{"compound": "YNiAl2", "space_group": "Cmcm", "method": "derived from the RPA on formation and cohesion (on PBEsol's orbitals)", "−ΔHf per unit mass (RPA) [kJ/g]": 1.276}